First-principles data

Ti6PtGa (space group Pm-3, cubic)
functional: derived from VASP (r²SCAN) and from the RPA on formation and cohesion (on r²SCAN's orbitals)
excess of the RPA's formation energy over the functional's: 0.052 eV per atom

Fe3Pt4Ag (space group P4/mmm, tetragonal)
functional: r²SCAN
bulk modulus: 199 GPa